Simulation summary

[r2SCAN ΔSCF] InGaZnO4 (P2/m, #10), aluminum–tin defect pair (Al_Ga–Sn_Ga), Ga and Zn ordered in rows, charge +1, atom: O with 1 Al at 1.83 Å, 1 Sn at 1.99 Å and 1 Zn at 2.03 Å, 1.8 Å from the defect (remark: such values missed their lab check): ΔE_B(O 1s) relative to the same site in the perfect lattice = 0.73 eV, O 1s core-level binding energy shift relative to the average over O sites in the perfect crystal = 0.99 eV, initial-state component of the oxygen 1s XPS chemical shift, referenced to the same crystallographic site in the defect-free host = 0.61 eV, ΔE_B(O 1s) due to final-state effects (vs. the same site in the pristine host) = 0.12 eV